Computed values

At the GGA-PBEsol level, a film with its surfaces parallel to the (0001) planes of Co2Ir2Ru (~10 Å thick, indexed on the ordered crystal's axes, outermost Ir replaced by Rh) shows a mean NN distance of 2.524 Å, a vertical distance between the top and bottom atoms of 8.117 Å and a dNN between a substituted site and the rest of the film of 2.515 Å.